N on O's site in amorphous InGaZnO4 of low density (5.24 g/cm³), at an O site originally bonded to Ga at 1.82 Å, In at 2.15 Å, In at 2.19 Å; HISS (remark: a learned potential made the glass; not checked against measurements, and a related check on crystals missed; one site in one model); transition level below conduction band (+1/-1) 1.30 eV; transition level above valence band (+1/-1) 2.14 eV